DFT results

When gaseous NiCl2(thf) (name: dichloro(tetrahydrofuran)nickel) is calculated with ωB97M-V without VV10//ωB97X-D3(BJ) (remark: not checked against measurements), the isotropic static electronic polarizability is 15.7 Å3.

When the reaction CH3O3S* + H* → MeSO3H at a full inhibitor layer of methanesulfonic acid (bound by MeSO3H + OH* → CH3SO3* + H2O; 4.2 per nm²) on amorphous HfO2 with 6.7×10¹⁴ OH/cm² (1.19 nm² cell) is calculated with optB88-vdW//r2SCAN+rVV10 (remark: r2SCAN+rVV10 missed its lab check on layers' densities and losses; one patch of a glass that a learned potential made), the reaction energy including product desorption is 2.21 eV.

We ran rev-vdW-DF2//r2SCAN+rVV10 on the reaction O-H* + SiMe(NMe2)3 → O-SiMe(NMe2)2* + HNMe2 (SiMe(NMe2)3 = tris(dimethylamino)(methyl)silane) on amorphous Al2O3 with 7.2 OH per nm² (1.11 nm² cell) (remark: r2SCAN+rVV10 missed its lab check on barriers; a higher saddle may lie on the way; one patch of a glass that a learned potential made; the slab has a lower form) and found that its activation barrier relative to the adsorbed state is 0.69 eV and its apparent barrier (transition state vs. separated reactants) is -0.31 eV.

We ran B2GP-PLYP-D3(BJ)//ωB97X-D3(BJ) on gaseous AlHF2 (name: difluorohydridoaluminium) (remark: not checked against measurements) and found that its EA (adiabatic) is 0.47 eV and its negative-ion vertical detachment energy is 1.47 eV.

We ran transition-state theory on rev-vdW-DF2//r2SCAN+rVV10 on the reaction TiCl4 → TiCl3* + Cl* at a full inhibitor layer of bis(dimethylamino)dimethylsilane (bound by SiMe2(NMe2)2 → SiC6H17N2* + ½ H2; 1.9 per nm²), less one molecule per cell, on clean (0001) surface of ruthenium (1.57 nm² cell, gas at 10 Pa) (remark: not checked against measurements; with estimated vibrations) and found that its Arrhenius parameter E_a for the rate constant from the adsorbed state at 250 °C is 0.18 eV, its log10(k/s⁻¹) from the adsorbed state at 250 °C is 11.4, its log10 of the reverse rate constant in s⁻¹ at 250 °C is 9.7 and its log10(r_fwd / s⁻¹) per site at 250 °C, reverse reaction neglected is 4.2.

We ran ωB97X-D3(BJ) on the product complex of the gas-phase ligand exchange MoO2Cl2 + Al(N(CH3)2)3 → MoO2(N(CH3)2)Cl + Al(N(CH3)2)2Cl (singlet) and found that its r_Mo–Cl (bond cleaved in the reaction) is 4.07 angstrom, its Mo-Cl Mayer bond order (bond broken by the reaction) is 0.00, its r_Al–N (bond cleaved in the reaction) is 3.86 angstrom, its Al-N Mayer bond order (bond broken by the reaction) is 0.00, its separation of the molybdenum and nitrogen atoms between which the reaction forms a bond is 1.87 angstrom and its Mayer bond order of the Mo–N bond formed in the reaction is 1.26.

When an O atom (bonded to 1 In and 2 Zn at 1.83 to 2.04 Å) in a-InGaZnO (In:Ga:Zn = 1:1:2) (defect-free, quenched sample 4) is calculated with r2SCAN meta-GGA (remark: such values missed their lab check; a learned potential made the glass), the electric quadrupole coupling constant C_Q of the O-17 nucleus is 2.91 MHz and the electric field gradient asymmetry parameter is 0.71.

When wurtzite-type Al0.67Sc0.33N with gallium substituted on 8.33% of the cation sites ((0001) film at -1% biaxial strain, one quasi-random Al28Sc16Ga4N48 cell) is calculated with r2SCAN+rVV10 (remark: not checked against measurements), the longitudinal acoustic velocity along c (open circuit) is 8.73 km/s.

When an O atom (bonded to 2 In and 2 Ga; 3.01 Å from the defect) at an O vacancy (charge 0; the missing O was bonded to 1 In, 1 Ga and 2 Zn; nearest metals Zn at 1.7 Å, Zn at 1.7 Å, Ga at 1.7 Å, In at 2.4 Å and In at 3.4 Å) in InGaZnO4 (amorphous, quench rate = 270 K/ps) is calculated with r2SCAN meta-GGA (remark: not checked against measurements; a learned potential made the glass; includes a lasting rearrangement of the glass; with the core hole its sign may differ), the initial-state chemical shift of the O 1s binding energy from its mean in the defect-free film is 0.22 eV and the ΔE_B(O 1s, initial state) with respect to the same site in the defect-free cell is -0.33 eV.

When Bi2Ge3Te6 in R3m (r2SCAN structure) is calculated with PBEsol + Boltzmann transport with a constant mean free path (remark: the same calculation in r2SCAN missed its lab check; without dispersion, so weakly bound layers or chains may lie too far apart; it has a gap, or nearly one, in some functional, so may be no metal; a component's sign depends on the scattering that is assumed), the ordinary Hall coefficient R_0 at 295 K in a weak field parallel to a (negative for electron-like carriers) is -172 ×10⁻¹⁰ m³/C, the R_H (ordinary, B → 0, B ∥ c, T = 295 K, negative if electron-like) is 17.8 ×10⁻¹⁰ m³/C and the ordinary R_H at 295 K (low-field limit, directional average, negative if electron-like) is -109 ×10⁻¹⁰ m³/C.

When hydroxylated bixbyite In2O3(111) (3.4 bridging OH/nm²) after adsorption of 3.4 HCl/nm² (1.78 nm² cell) is calculated with r2SCAN+rVV10 (remark: a rebuilt layer, which a real surface needn't reach; from a provisional projection), the mean ICOHP of the intact In–O back bonds before modification, for surface In bonded to 1 Cl of the added atoms is -3.60 eV and the back-bond strength as mean ICOHP after modification, intact In–O bonds of surface In bonded to 1 added Cl is -3.42 eV.

We ran r2SCAN on r2SCAN+rVV10 geometries on an unsupported (110) nanosheet comprising 12 cationic layers of t-Hf0.5Zr0.5O2 (P42/nmc) (indexed on a 3.6 × 3.6 × 5.2 Å cell, Hf and Zr in alternate planes, bare) (remark: not checked against measurements; it may have no barrier to the lower form; only metastable) and found that its surface energy σ (mean of both faces) is 1.67 J/m², its ΔE vs. bulk monoclinic (P21/c) is 342.4 meV per cation and its absolute electrostatic potential energy difference between the vacuum regions on either side of the slab is 0.20 eV.

When an O atom (of a hydroxyl; neighbours In at 2.25 Å (which has 6 O), In at 2.37 Å (6 O); H at 0.968 Å; 0.97 Å from the defect) at interstitial H (charge -1; as a hydroxyl; nearest metals In at 2.7 Å, In at 2.7 Å, In at 3.0 Å, In at 3.3 Å and In at 3.5 Å) in a-InGaZnO (In:Ga:Zn = 3:1:1) is calculated with r2SCAN ΔSCF (remark: a learned potential made the glass; it may ionize in a larger cell; metals trap two of the electrons, and in HSE06 such forms are almost never as stable as charge +1; without the cell's charged background, about 0.2 eV higher per unit of positive charge), the O 1s core-level shift (CLS) from the mean O binding energy in the pristine film is 0.88 eV.

We ran harmonic transition-state theory on RPBE//rev-vdW-DF2 on HfNCl2(ads) → HfNCl(ads) + Cl(ads) on HfN(100) with mixed Hf/N termination (remark: the program warned about an electronic state) and found that its base-10 logarithm of the forward reaction rate constant in s⁻¹ at 200 °C is 2.4, its base-10 logarithm of the forward reaction rate constant in s⁻¹ at 300 °C is 4.2, its base-10 logarithm of the forward reaction rate constant in s⁻¹ at 400 °C is 5.5 and its log10(k_rev/s⁻¹) at 300 °C, per site at unit coverages is 5.7.

When interstitial hydrogen near the interface between amorphous HfO2 and the underlying amorphous SiO2 (5.5 Å into the amorphous HfO2 from interface 2, bonded to 1 O at charge +2, bonded to 3 Hf at charge -1, Fermi level at the VBM of amorphous HfO2, against H2 molecules) is calculated with r2SCAN meta-GGA (remark: one site in one model; a charge may be bound only by the small cell; not checked against measurements), the defect formation energy in charge state +2 is -1.94 eV.

We ran r2SCAN meta-GGA on a Ga atom (with a share of the trapped electrons; neighbours O at 1.86, 1.91 and 1.97 Å; nearest metal Ga at 2.63 Å; 1.52 Å from the defect) at an O vacancy (charge 0; the missing O was bonded to 2 Ga and 1 Zn; nearest metals Ga at 1.4 Å, Ga at 1.5 Å, Zn at 2.1 Å, Ga at 2.8 Å and Ga at 3.7 Å) in a-InGaZnO (In:Ga:Zn = 2:1:1) (remark: not checked against measurements; a learned potential made the glass; with the core hole its sign may differ) and found that its initial-state chemical shift of the Ga 1s binding energy from its mean in the defect-free film is 0.28 eV and its ΔE_B(Ga 1s, initial state) with respect to the same site in the defect-free cell is 0.17 eV.

We ran r2SCAN molecular dynamics on the recoil ejection of Cl from the surface of initially bare Si(100), with buckled dimers (p(2×2)), then modified (added Cl: 6.8 per nm²) (kick along the outward normal to the Cl atom, which has 1 Cl-Si bond to the surface and is outermost, 1.18 nm² cell at 0 K) (remark: this method missed its lab check on differences between elements' cohesive energies) and found that its E_th for recoil ejection is 5.02 eV and its threshold recoil energy as a multiple of the removal energy without relaxation is 1.24.

We ran r2SCAN+rVV10 on SiI4 on clean TiN(100) (coverage 0.86 per nm², reacted: split into SiI3 (on Ti) and I (on Ti), 1 I-Si bond opened) (remark: this method missed its lab check; other products may be lower) and found that its energy change on reactive adsorption of the gas-phase molecule (negative if exothermic) is -3.66 eV.

When the gas-phase formation of Al(CH3O)(CH3)2 and CH4 from Al(CH3)3 and CH3OH by protonolysis is calculated with ωB97X-D3(BJ), the entropy of activation at 298 K and 1 bar (singlet pathway, from separated reactants) is -160.7 J/(mol K) and the zero-point vibrational energy contribution to the enthalpy of activation from separated reactants along the singlet path is -1.9 kJ/mol.

We ran ωB97M-V//ωB97X-D3(BJ) on the gas-phase dissociation PCl2(NHtBu)⁻ (in loosely held pieces) → PCl2 + NHtBu⁻ (remark: not checked against measurements) and found that its dissociation energy (T = 0 K) is 3.65 eV.

When the elementary step Mo(CH2CHCH2)(CO)* + * → Mo(CH2CHCH2)* + CO* on Mo(321) is calculated with optB88-vdW//rev-vdW-DF2 (remark: the same calculation in rev-vdW-DF2 missed its lab check; the saddle has no imaginary mode on a rigid slab), the activation barrier relative to the adsorbed reactant is 0.80 eV.

When a C atom (in C6H20HfN3O3Sn; bonded to 3 H and N; C-N 1.45 Å; one of 4 alike) of the adsorbed product of the step Sn-O-H* + Hf(NMe2)4 → Sn-O-Hf(NMe2)3* + HNMe2 (earlier: SnCl4 binds at O-H and loses Cl as HCl, then H2O replaces the grafted group's Cl with OH, releasing HCl (three times)) on α-cristobalite SiO2(101) with 4.9 Q³ silanols/nm² (coverage 0.61 per nm²) is calculated with r2SCAN on r2SCAN+rVV10 geometries (remark: the product may have lower forms), the ground-state QTAIM charge of C is 0.40 e, the final-state Bader charge of C, including the core-hole charge is -0.76 e, the increase in the adsorbate's Bader electron population with the core hole (an overestimate of the charge transfer) is 0.07 and the difference between the highest and lowest initial-state C 1s shifts of like atoms is 0.21 eV.

We ran LAK ΔSCF on r2SCAN geometries on an In atom (with a share of the trapped electrons; neighbours O at 2.11, 2.17 and 2.19 Å; nearest metal In at 2.91 Å; 3.69 Å from the defect) at interstitial H (charge -1; as a hydroxyl; nearest metals Zn at 2.5 Å, Ga at 2.5 Å, In at 2.8 Å, Zn at 2.8 Å and In at 3.0 Å) in a-InGaZnO (In:Ga:Zn = 2:2:1) (remark: not checked against measurements; a learned potential made the glass; metals trap two of the electrons, and in HSE06 such forms are almost never as stable as charge +1; without the cell's charged background, about 0.2 eV higher per unit of positive charge) and found that its In 3d core-level shift (CLS) from the mean In binding energy in the pristine film is -0.18 eV.

We ran transition-state theory on HSE06-D3(BJ)//r2SCAN+rVV10 on the reaction H2O(g) → OH* + H* (dissociative adsorption) at the two atoms of one dimer (bare As and bare As) on clean GaAs(001)-c(4×4)β surface (the dimer is the middle one of its block, 1.28 nm² cell) (remark: r2SCAN+rVV10 missed its lab check on barriers) and found that its log10 of the rate in s⁻¹ per unoccupied site for gas-phase reactant at 1 Torr crossing the barrier at 400 °C is -11.8, its log10 of the rate in s⁻¹ per unoccupied site for gas-phase reactant at 1 Torr crossing the barrier at 550 °C is -9.1, its log10 of the rate in s⁻¹ per unoccupied site for gas-phase reactant at 1 Torr crossing the barrier at 700 °C is -7.1, its log10(k/s⁻¹) from the adsorbed state at 400 °C is -4.9 and its log10(k/s⁻¹) from the adsorbed state at 550 °C is -2.0.